the reaction RhF4* → RhF3* + F* on Rh(111) was studied in r2SCAN+rVV10//rev-vdW-DF2 (remark: this method puts whole depositions too far uphill; the slab's lower magnetic state isn't used), where its reaction energy (each species adsorbed separately) equals 0.33 eV. an isolated Sn adatom on the clean, Ti-terminated TiN(111) surface (unreacted with the surface) was studied in RPBE (remark: the same calculation in r2SCAN+rVV10 missed its lab check; the program warned about an electronic state; the slab's magnetism may be an artefact), where its binding energy against the free atom (positive if bound) equals 3.84 eV. Within r2SCAN+rVV10//rev-vdW-DF2, the reaction Mo((CH3)3CN)2(N(CH3)2)2(NH)* → Mo((CH3)3CN)2(N(CH3)2)(NH)* + N(CH3)2* on Mo/N-terminated β-Mo2N(001) (remark: the same calculation in rev-vdW-DF2 missed its lab check) is found to have an activation barrier from the adsorbed reactant of 0.42 eV. Within r2SCAN+rVV10, cation-codoped polar orthorhombic Hf₀.₅Zr₀.₅O₂ containing Ga (12.5% of cation sites) and Nb (12.5% of cation sites) (stress-free, one quasi-random Hf12Zr12Ga4Nb4O64 cell, uniform polarization reversal with the polar and spacer layers swapping roles) (remark: another path to the same state is lower) is found to have a volume per cation site (at the transition state) of 34.47 Å³ and a calculated band gap (at the transition state) of 3.77 eV. an extra Li atom in amorphous La2Si2O7 (charge +1, Fermi level at mid-gap, mean over cells' lowest sites) was studied in DD-PBE0 on r2SCAN geometries (remark: not checked against measurements; a learned potential made the glass; the glass settled further in some cells), where its solution energy (against a free Li atom) equals -4.17 eV. Within DFT (r2SCAN), an O atom (bonded to 2 Ga and 1 Zn; 2.85 Å from the defect) (the lower in shift of 2 such) at an O vacancy holding two H (charge 0; as two H on metals; the missing O was bonded to 3 Ga; nearest metals Ga at 1.6 Å, Ga at 2.2 Å, Ga at 3.1 Å, Zn at 3.2 Å and Ga at 3.3 Å) in amorphous Ga-Zn mixed oxide with a molar Ga-to-Zn ratio of 2:1 (remark: not checked against measurements; a learned potential made the glass; with the core hole its sign may differ) is found to have an initial-state O 1s binding-energy shift (relative to its element's mean in the defect-free film) of -0.01 eV and an initial-state O 1s binding-energy shift (relative to the same atom without the defect) of -0.01 eV. Within vdW-DF2, Hf(NEtMe)4 adsorbed on bare Pt(111) (coverage 0.60 per nm², intact) is found to have a shortest bond from adsorbate Hf to surface Pt of 2.94 Å. Within RPBE-D3//r2SCAN+rVV10, H2 adsorbed on bare α-Al2O3(0001) (coverage 0.73 per nm², intact) is found to have an adsorption energy (negative if bound) of -0.16 eV.